Calculated properties

Crystal & Symmetry & Theory & Result \\
\hline
hexagonal AgCu & P6̄m2 & HSE06 & electronic DOS in a window of about ±0.2 eV centered on the Fermi energy 0.247 states/eV per atom; mean carrier speed at the Fermi energy 14.05 10⁵ m/s; shear modulus (VRH average) 32.70 GPa; VRH Young's modulus 88.64 GPa; elastic stiffness coefficient c11 156.8 GPa; elastic stiffness coefficient c12 94.07 GPa \\
hexagonal CHfInTa & P6̄m2 & MS0 & electronic DOS in a window of about ±0.2 eV centered on the Fermi energy 0.291 states/eV per atom \\